| Crystal | Functional | Remark | Single-path hopping rate in the most favourable direction at 25 °C [s⁻¹] | Single-path hopping rate in the most favourable direction at 100 °C [s⁻¹] | Single-path hopping rate in the most favourable direction at 250 °C [s⁻¹] | Single-path hopping rate in the most favourable direction at 400 °C [s⁻¹] |
|---|---|---|---|---|---|---|
| cobalt adatom on gold (100) | transition-state theory on RPBE with r2SCAN+rVV10's prefactor | the same calculation in r2SCAN+rVV10 missed its lab check on barriers | 0.0031 | 3.5 | 10000 | 880000 |
| a single Co adatom on one layer of pseudomorphic Cu on Pt(111) | transition-state theory on PBEsol with r2SCAN+rVV10's prefactor | not checked against measurements; it's partly embedded in the top layer; the added element's arrangement is assumed | 6e+08 | 3.6e+09 | 2.8e+10 | 8.6e+10 |
| single Bi adatom on clean NiAl(110) | transition-state theory on RPBE with r2SCAN+rVV10's prefactor | the same calculation in r2SCAN+rVV10 missed its lab check on barriers | 270000 | 6.4e+06 | 2.3e+08 | 1.7e+09 |
| lone Mn adatom on an octahedrally coordinated (1T) SnS2 monolayer | transition-state theory on HSE06//r2SCAN+rVV10 | the same calculation in r2SCAN+rVV10 missed its lab check on barriers; the program warned about an electronic state; may depend on the cell and k-mesh; the prefactor is assumed, and may be tenfold off | 6e-08 | 0.00079 | 43 | 19000 |